Simulation summary

## orthorhombic barium titanate
MACE-MPA-0+D3(BJ) (machine-learned potential) results
energy relative to the P4mm phase: -1.64 meV/atom

## cubic perovskite lead titanate, optimization started from an orthorhombic Pmmm cell
MACE-MPA-0 (machine-learned potential) results
energy relative to the P4mm phase: 47.41 meV/atom

## ordered BaZr0.5Ti0.5O3 (space group P4mm), starting from the monoclinic Cm structure
r2SCAN meta-GGA results
remark: doubtful: it includes the strain energy of another functional's geometry
energy relative to the P4mm phase: -0.01 meV/atom